Computed values

Co11 Ga24 Pd1 (space group #139), Pd as a dilute alloying solute
functional: DFT-r2SCAN
remark: with the Pd on Ga
heat of solution of the dopant: -0.41 eV
heat of solution of the dopant at saturation: 0.67 eV
change of volume by one atom of the dopant: 2.2 Å³

Hf15 Ru1 Si16 (space group #8), Ru as a dilute alloying solute
functional: DFT-r2SCAN
remark: with the Ru on Si
heat of solution of the dopant: 0.27 eV
heat of solution of the dopant at saturation: 1.54 eV
change of volume by one atom of the dopant: 6.4 Å³
binding energy of the dopant with a vacancy: -0.34 eV